DFT results

rhombohedral sodium hydrogen sulfide (NaHS) [R3m], (11$\bar{2}$0) surface plane, film thickness 11.1 Å
functional: r2SCAN+D4
computed band gap: 3.86 eV

Sr2Ag2In, (101) film, about 9 Å thick (on the ordered crystal's own axes), with Ba for the outermost Sr
functional: HISS
computed band gap: 0.00 eV

CdZnO2 [Cmc21], (010) surface, 12.6 Å film
functional: HSE06
computed band gap: 1.30 eV

In4 Ir1 Rh2, (10$\bar{1}$1)-oriented film, thickness ≈ 8 Å, indices referred to the ordered cell
functional: HSE06
computed band gap: 0.00 eV